Computed values

When a La-on-Th substitution in ThSi (thorium monosilicide) (No. 62) (site fraction 1/16) is calculated with DFT-PBEsol, the electronic DOS in a window of about ±0.4 eV centered on the Fermi energy is 0.774 states/eV per atom. When the (100) surface of SnGeO4 (Cmmm) (12.9 Å film) is calculated with HSE06@PBE, the calculated smallest valence-to-conduction band gap at the same k-point is 2.384 eV. When ordered Ga<sub>0.5</sub>Al<sub>1.5</sub>NAs (No. 160) is calculated with BLYP, the electronic DOS in a window of about ±0.4 eV centered on the Fermi energy is 0.145 states/eV per atom. When a neutral Cu interstitial defect in MoSeTe (No. 187) (24-atom host supercell) is calculated with rVV10, the largest atomic shift in the host crystal is 0.224 Å. When ScIn<sub>2</sub>Al<sub>3</sub>N<sub>6</sub> (No. 8) is calculated with rev-vdW-DF2, the electron band mass is 0.24 m_0. We ran DFT-r2SCAN on Al2NAs (P3m1) and found that its lattice parameter a is 3.529 Å, its unit cell dimension c is 5.902 Å, its crystallographic density D<sub>x</sub> is 3.726 g/cc, its ⟨d<sub>NN</sub>⟩ is 2.046 Å and its average bond length from N to its 4 closest atoms is 2.039 Å. We ran PET-MAD-S 1.6 (machine-learned potential) on Au<sub>3</sub>Al<sub>2</sub>GaTe<sub>6</sub> (No. 8) and found that its volume is 30.7 Å³ per atom. We ran DFT-PBEsol on a neutral Al antisite on the Fe site in Fe<sub>3</sub>AlH (No. 221) (40-atom supercell, referenced to the pure elements) and found that its ΔE<sub>f</sub> is 0.26 eV.